Computed values

DD-r²SCAN run on monoclinic HfO2 (space group P21/c), As on O's site, on the O site with 3 Hf neighbours at a mean 2.08 Å, net spin 0 μB at charge +7 and 1 μB at charge +6 (remark: it has rearranged away from the named sites; one charge is never the lowest (negative U); an unsure charge correction; the carrier changes its orbital on the way; one vibration describes it poorly; from an extrapolated curve; such barriers missed their lab check, and real ones can be far lower) finished: electron capture barrier Eb (classical, CCD, initial charge state q = +7) = 0.42 eV